First-principles data

HgAg₂GeTe₄ (I4̄2m), (100) biaxial strain, ε = +0.5%; PBEsol (remark: without LO-TO splitting); top optical phonon 214 cm⁻¹
Y₂CN₂O₂ (P3̄m1), constrained to the Lu₂CN₂O₂ lattice; r2SCAN (remark: without LO-TO splitting); top optical phonon 2191 cm⁻¹
BaFeO3 (Pm-3m), -1.5% biaxial strain in the (001) plane; r2SCAN (remark: without LO-TO splitting); top optical phonon 475 cm⁻¹
ReTiS₃Se (P3m1); r2SCAN+D3(BJ) (remark: without LO-TO splitting); top optical phonon 416 cm⁻¹
SnGe₄C (I4̄m2), under 1 GPa; r2SCAN (remark: without LO-TO splitting); top optical phonon 500 cm⁻¹
MgHfPtZn (F-43m), +0.75% biaxial strain in the (001) plane; HSE12s (remark: without LO-TO splitting); top optical phonon 273 cm⁻¹
GaCuZr (F4̄3m); PBEsol (remark: without LO-TO splitting); top optical phonon 241 cm⁻¹
TaB (Cmcm), +0.75% uniaxial strain along [001]; r2SCAN (remark: without LO-TO splitting); top optical phonon 591 cm⁻¹
TeSe2 (C2/m), +2% uniaxial strain along [001], other dimensions held; optB86b-vdW (remark: doubtful: it relaxed to a cell whose proportions differ from the given one's by over 8%; without LO-TO splitting); top optical phonon 168 cm⁻¹
WZr₃SSe₇ (Pm); GFN1-xTB (tight binding) (remark: doubtful: it relaxed to a cell whose proportions differ from the given one's by over 8%; without LO-TO splitting); top optical phonon 314 cm⁻¹
GeSbSe₃ (R3̄); rVV10 (remark: without LO-TO splitting); top optical phonon 294 cm⁻¹
HfRb₂Cl₂I₄ (C2/m), uniaxial strain ∥ [100]: +1%, transverse dimensions constant; r2SCAN (remark: without LO-TO splitting); top optical phonon 290 cm⁻¹
Ba₃B₂Sn₃O₁₂ (P6̄2m), constrained to the Ba₃B₂Ti₃O₁₂ lattice; PBEsol (remark: without LO-TO splitting); top optical phonon 1400 cm⁻¹
Sr2GeI6 (R-3m); r2SCAN+D3(BJ) (remark: without LO-TO splitting); top optical phonon 171 cm⁻¹
GaRuMg (Pmmm); HSE06 (remark: without LO-TO splitting); top optical phonon 313 cm⁻¹
YZn2Ga (Amm2); PBEsol (remark: without LO-TO splitting); top optical phonon 225 cm⁻¹
CaLi₂Na₂P₂ (R3̄m); WC (remark: without LO-TO splitting); top optical phonon 420 cm⁻¹
RhNaRb₂I₄Br₂ (C2/m), under 1 GPa; PBEsol (remark: without LO-TO splitting); top optical phonon 252 cm⁻¹
PtSrP₂ (P2/m), constrained to the SrPtAs₂ lattice; HISS (remark: without LO-TO splitting); top optical phonon 374 cm⁻¹
IrCaRbH₆ (F4̄3m); N12 (remark: without LO-TO splitting); top optical phonon 2037 cm⁻¹
zinc-blende BeS (F-43m), at 4.5 GPa; LDA (remark: without LO-TO splitting); top optical phonon 623 cm⁻¹
YNbO4 (C2/m); PBEsol (remark: without LO-TO splitting); top optical phonon 836 cm⁻¹ [measured: YNbO4 (M fergusonite (monoclinic), C2/c): highest zone-centre phonon 832 cm⁻¹ (Raman-active modes only, Raman spectroscopy)]
HfPb2 (P4/nmm); r2SCAN (remark: without LO-TO splitting); top optical phonon 131 cm⁻¹
AuNb₂C (R3̄m); MACE-MPA-0 (machine-learned potential) (remark: without LO-TO splitting); top optical phonon 453 cm⁻¹